First-principles data

Compound	Symmetry	System	Functional	Remark	Surface energy σ [J/m2]	experimental value
(110)-oriented GaCuY₂ surface	P4/mmm	9.7 Å thin film	DFT-LDA	doubtful: it includes the strain energy of another functional's geometry	1.2	-
(001)-oriented RhRuTe₄ surface	P2₁/c	12.8 Å thin film	MACE-MPA-0 (machine-learned potential)	-	0.7	-
(110)-oriented CuTiHf surface	I4mm	4.3 Å thin film	AM05	doubtful: it includes the strain energy of another functional's geometry	2.2	-
(100)-oriented IrLaSbO surface	P4/nmm	12.6 Å thin film	DFT (PBEsol)	-	1.1	-
La2Cu2GeSn	P-6m2	(11-20) surface, 8.8 Å film	DFT (PBEsol)	-	1.3	-
(110)-oriented BiSn₄Te₅ surface	I4/m	14.1 Å thin film	DFT (PBEsol)	-	0.3	-
(110)-oriented L21 GaNi₂Sc surface	-	4.2 Å thin film	HSE06 hybrid DFT	doubtful: it includes the strain energy of another functional's geometry	1.3	-
(112̄0)-oriented ZnRh₂Ba surface	R3̄m	6.6 Å thin film	HSE06 hybrid DFT	doubtful: it includes the strain energy of another functional's geometry	1.0	-
(100)-oriented Ga₃Mn₂Ti surface	Cmmm	7.6 Å thin film	DFT (PBEsol)	doubtful	1.6	-
(0001)-oriented Mo₃Ta₂ surface	R3̄m	13.9 Å thin film	r²SCAN+SOC	-	3.7	-
(001)-oriented NiYGeSi surface	Cmcm	4.0 Å thin film	PET-OMat-S (machine-learned potential)	-	1.3	-
Ru3GaAl2	Cmmm	(010) surface, 19.0 Å film	DFT (PBEsol)	-	2.6	-
Sc2Se3	Fddd	(010) surface, 10.7 Å film	DFT (PBEsol)	-	0.5	-
(100)-oriented CdSr₂Sb₂ surface	Cmc2₁	4.7 Å thin film	HISS	doubtful: it includes the strain energy of another functional's geometry	0.7	-
(112̄0)-oriented AgCo₃Ir₂ surface	P3m1	6.6 Å thin film	DFT (PBEsol)	-	2.5	-
YNi2Cu	R-3m	(11-20) surface, 4.0 Å film	SOGGA	doubtful: it includes the strain energy of another functional's geometry	1.9	-
Ta2Mo	C2/m	(100) surface, 16.0 Å film	HSEsol	doubtful: it includes the strain energy of another functional's geometry	3.5	-
(101)-oriented Ir₃V₂Mg surface	P4/mmm	8.2 Å thin film	r²SCAN+SOC	doubtful: it includes the strain energy of another functional's geometry	2.5	-
YPdBi2	P4/nmm	(100) surface, 9.2 Å film	PET-OMAD-S (machine-learned potential)	-	0.8	-
(100)-oriented Al₈Mo₃ surface	C2/m	13.5 Å thin film	HSEsol	doubtful: it includes the strain energy of another functional's geometry	2.7	-
(110)-oriented ZnRh₂B surface	Cmcm	11.2 Å thin film	r2SCAN meta-GGA	-	2.2	-
(110)-oriented anatase titanium dioxide surface	-	6.7 Å thin film	WC	doubtful: it includes the strain energy of another functional's geometry	1.4	TiO2 (anatase, I41/amd): mean surface energy 0.7 J/m²
(110)-oriented InZnAuSc surface	F4̄3m	11.7 Å thin film	DFT (PBEsol)	-	1.0	-
(110)-oriented AlRhRuSi surface	F4̄3m	8.3 Å thin film	HSE06 hybrid DFT	doubtful: it includes the strain energy of another functional's geometry	1.8	-